First-principles data

Ge2SiC in #156, neutral Ge_{C} defect, periodic cell with 36 atoms | GFN1-xTB (tight binding) | N(E) within ~0.4 eV of E_F: 0.226 states/eV per atom
Nb2Mo2SSe7 in P3m1, Sb substituting for Nb (next to 3 S and 3 Se), 16.7% Sb | PBE+D3(BJ) | N(E) within ~0.4 eV of E_F: 0.332 states/eV per atom
GaZnPtBa in #160 | GGA-PBEsol (remark: doubtful) | N(E) within ~0.4 eV of E_F: 0.498 states/eV per atom
RhLaGe3 in #42, neutral V_{Ge} defect (5-fold site), +1.2% biaxial epitaxial strain on (110) (ordered-phase indexing), 25-atom simulation cell | GGA-PBEsol | N(E) within ~0.4 eV of E_F: 0.357 states/eV per atom
Al2Mg in #65 | GGA-PBEsol | N(E) within ~0.4 eV of E_F: 0.410 states/eV per atom
MoNbS4, sheet | PW91 (remark: doubtful) | N(E) within ~0.4 eV of E_F: 0.464 states/eV per atom
Ti3IrSi4 in Pm, neutral Ti vacancy (site 1 of 3), 32-atom cell | r²SCAN | N(E) within ~0.4 eV of E_F: 0.500 states/eV per atom
ZnMg3Se2S2 in #123 | PBE+D3 (remark: doubtful) | N(E) within ~0.4 eV of E_F: 0.045 states/eV per atom
Si2GeSn in #156, Bi_{Sn} defect, doped with 11.1% bismuth | GGA-PBEsol | N(E) within ~0.4 eV of E_F: 0.153 states/eV per atom
Nb2Sc2BC in #8 | GGA-PBEsol | N(E) within ~0.4 eV of E_F: 0.650 states/eV per atom
VMoS2Te2 in #187, In_{Mo} defect, 1 out of 4 | r²SCAN | N(E) within ~0.4 eV of E_F: 0.413 states/eV per atom | spin polarization near the Fermi level: -18.18 % | net spin magnetisation per cell: 4.827 μB | largest on-site spin moment: 1.227 μB
AlAuLi2As2 in #160, Cd_{Li} defect (10-fold site), doped with 12.5% cadmium | WC | N(E) within ~0.4 eV of E_F: 0.157 states/eV per atom
NbTaP2 in #8, neutral Ta_{i} defect, periodic cell with 36 atoms | r2SCAN+SOC | N(E) within ~0.4 eV of E_F: 0.313 states/eV per atom
AlNb3C2 in #194, neutral V_{Al} defect, periodic cell with 48 atoms | r²SCAN | N(E) within ~0.4 eV of E_F: 0.338 states/eV per atom
Sn2SiGe in #115 | GGA-PBEsol | N(E) within ~0.4 eV of E_F: 0.049 states/eV per atom | energy of mixing ΔE_mix (reference states: SiGe3 and Sn3Si, both in space group P-4m2): 15.51 meV atom⁻¹
Al2CuNi in #123, Au_{Cu} defect, doped with 25% gold | rSCAN (remark: doubtful: the average over energy may be far from the value at the Fermi level itself, and can even change the other way) | N(E) within ~0.4 eV of E_F: 0.232 states/eV per atom